{"formula": "amorphous oxide with a metal composition of In:Ga:Zn = 3:2:1", "case": "O atom (neighbours Ga at 1.80 Å (which has 4 O), Ga at 1.89 Å (3 O), Zn at 1.94 Å (4 O); 3.0 Å from the defect) at an O vacancy (charge 0; the missing O was bonded to 1 In, 1 Ga and 1 Zn; nearest metals Zn at 1.5 Å, Ga at 1.7 Å, In at 2.5 Å, In at 3.1 Å and Ga at 3.4 Å)", "xc": "r2SCAN meta-GGA", "remark": "such values missed their lab check; a learned potential made the glass", "quadrupole coupling C_Q of ¹⁷O [MHz]": 5.20, "field-gradient asymmetry η": 0.33}
{"formula": "H-covered Si(111)", "case": "reaction GeH3SiH3(g) + H* → SiH3* + GeH4(g) (exchange with a surface group; the molecule's Si atom gives one of its own H atoms to the leaving group, and takes the surface's) at a surface Si atom, 1.15 nm² cell", "xc": "r2SCAN+rVV10", "remark": "its k-points omit Γ, so the gap may be too wide", "lowest unoccupied level of the slab (after the step, with any gaseous product gone, relative to vacuum) [eV]": -3.74}
{"formula": "nickel monoaluminide", "sg": "Pm-3m", "case": "point defect Sc_Al", "xc": "RPBE on r2SCAN geometries", "remark": "not checked against measurements", "solution energy (against bulk Sc and bulk Al) [eV]": 0.52}
{"formula": "Ta-doped Σ7(111) twist grain boundary in fcc Cu", "case": "area per solute atom of 1.16 nm²", "xc": "r2SCAN meta-GGA", "remark": "not checked against measurements", "free-surface segregation energy from a substitutional site in bulk Cu (negative if bound) (solute left where the cleavage finds it) [eV]": 0.38}
{"formula": "CH3CH2CH2CH3 on Co/Si-terminated CoSi2(110)", "xc": "rev-vdW-DF2", "zero-point energy change on adsorption [eV]": -0.01, "net Bader charge on the adsorbate [e]": -0.01, "work function change on adsorption (one adsorbate per 1.21 nm²) [eV]": -0.33, "highest harmonic wavenumber of the adsorbate [cm-1]": 3004}
{"formula": "Al7BN8", "sg": "Cm", "case": "point defect Ba_Al, chemically ordered alloy, 4b site, 4 N neighbors, mean bond length 1.90 Å", "xc": "HSE06 hybrid DFT", "distance from the Ba atom to its nearest neighbour, N (charge -1) [Å]": 2.37, "displacement of the Ba atom from the lattice site (charge -1) [Å]": 0.15}
{"formula": "reaction of RuOF4 with HBr to form RuOBrF3 and HF in the gas phase", "xc": "ωB97M-V//ωB97X-D3(BJ)", "Eckart tunneling factor at the highest transition state (100 °C)": 1.3, "Eckart tunneling factor at the highest transition state (200 °C)": 1.2, "Eckart tunneling factor at the highest transition state (300 °C)": 1.1, "Eckart tunneling factor at the highest transition state (400 °C)": 1.1}
{"formula": "AuSn", "sg": "P63/mmc", "case": "NiAs-type structure, in shear on (0001) along [2-1-10], other stresses relaxed", "xc": "r2SCAN meta-GGA", "remark": "past the first instability in r2SCAN", "stiffness of the softest long-wavelength acoustic wave (at 17.5% shear strain) [GPa]": -17.7, "stiffness of the softest long-wavelength acoustic wave (at 21% shear strain) [GPa]": -72.5}
{"formula": "Pca2₁ ZrO2 with Y on 6.25% and W on 3.12% of the cation sites", "case": "mechanically free, single Zr29Y2WO64 SQS, monodomain, long axis as 1, polarization as 3, sign of P taken from the fluorite reference", "xc": "r2SCAN meta-GGA", "remark": "not checked against measurements", "piezoelectric constant e33 [C/m²]": -1.66, "piezoelectric constant e31 [C/m²]": -2.34, "piezoelectric constant e32 [C/m²]": -2.03, "piezoelectric constant e15 [C/m²]": -0.34, "piezoelectric constant e24 [C/m²]": 0.71}
{"formula": "a-HfO2-coated a-In3GaZn2O8", "case": "O atom (bonded to 2 Hf at 1.97 to 2.03 Å and 1 Zn at 2.16 Å; 5.2 Å from the defect's centre; 1.3 Å into the amorphous HfO2 from the interface) at an O vacancy with added 2 H (charge +2; 0.4 Å into the amorphous In3GaZn2O8 from the interface) in a stack", "xc": "HSE06 ΔSCF", "remark": "atoms' shifts narrowly missed their lab check; one small model of the interface", "core-level O 1s binding-energy shift (relative to the same atom without the defect) [eV]": 0.53}
{"formula": "gas-phase abstraction from SiH3N(CH3)2 by atomic fluorine to form SiH2N(CH3)2 and HF", "xc": "PW6B95-D3(BJ) on a saddle from the learned potential OrbMol-v2", "remark": "not checked against measurements; DFT didn't confirm this saddle", "transition-state electronic energy relative to the separated reactants (doublet path) [kJ/mol]": -13.8}
{"formula": "amorphous SiO2 with 4.1 OH per nm²", "case": "band of the symmetric Ru-C stretch of CH bonded to two C and Ru (mixed with the Ru-O stretch of OH bonded to Ru and Si; one mode per cell) at the reacting site before the step O-H* + O-Ru(C5H5)* → (O)2Ru* + CpH (earlier: RuCp2 binds at O-H and loses Cp as CpH), 1.5 nm² cell", "xc": "DFT (PBEsol)", "remark": "not checked against measurements; one small patch, and a learned potential made the glass; less sure, as it couples to atoms that were held", "infrared intensity (per cell, field normal to the surface) [km/mol]": 1.3}
{"formula": "clean AlN(10-10) slab", "case": "F atom (bonded to B) of intact adsorbed BF3, θ = 1.08 nm⁻²", "xc": "PBEsol ΔSCF on r2SCAN+rVV10 geometries", "remark": "not checked against measurements; at best metastable, as a reacted form is lower; a bond of the surface opens", "core-level F 1s binding-energy shift (relative to F bonded to B in gaseous BF3) [eV]": -3.69}
{"formula": "niobium(III) nitride", "sg": "P-6m2", "case": "vacancy-mediated migration of Ag, occupying the N lattice site, associated with a missing N atom", "xc": "optB86b-vdW on r2SCAN geometries", "remark": "the same calculation in r2SCAN missed its lab check; an upper bound", "activation energy of diffusion at a fixed vacancy concentration [eV]": 2.08}
{"formula": "molybdenum mononitride", "sg": "Pnma", "case": "point defect Os_N", "xc": "r2SCAN meta-GGA", "Bader charge of Os [e]": -0.72, "magnetic moment of Os [μB]": 0, "relaxation volume [Å³]": 15.8, "shortest Os-Mo distance [Å]": 2.31, "shortest Os-N distance [Å]": 2.87}
{"formula": "first intermediate on the OH⁻ route, with N(CH3)4⁺, for aqueous cleavage of the Ge–Si bond of GeH(OH)2–SiH3 (cluster model of SiGe)", "case": "3 further explicit waters, etchant at 1 mol/L, its parts already together, associative path; at this point: adduct", "xc": "B3LYP-D4/C-PCM", "Ge-Si distance (bond to the leaving group) [Å]": 2.398}